DFT results

With PBEsol, we obtain for AgSe4Sr2Y (P2/m, No. 10) (under 4 GPa pressure) (remark: without LO-TO splitting) a highest phonon wavenumber at q = 0 (without LO–TO splitting) of 209 1/cm. Calculations on Pt2Se3Te (P3m1) with BEEF-vdW yield a volume per atom of 23.7 Å3/atom. Calculations on ordered Ga0.5Al0.5P (I-42d, No. 122) with r2SCAN yield an energy difference ΔE with respect to the R3m phase of 0.43 meV per atom. With OFR2, we obtain for MgAg4Sn (F-43m) a density of states within about 0.2 eV of the Fermi energy of 0.165 states/eV per atom.